At the optB88-vdW level, SrMg₄AsP₇ (P1) (remark: doubtful: it includes the strain energy of another functional's geometry) shows an excess enthalpy over a mechanical mixture of Cm Sr₅AsP₇ and Cm Mg₅AsP₇ of 7.44 meV atom⁻¹.
At the optB88-vdW level, Sr₂Mg₃AsP₇ (Cm) (remark: doubtful: it includes the strain energy of another functional's geometry) shows an excess enthalpy over a mechanical mixture of Cm Sr₅AsP₇ and Cm Mg₅AsP₇ of 14.11 meV atom⁻¹.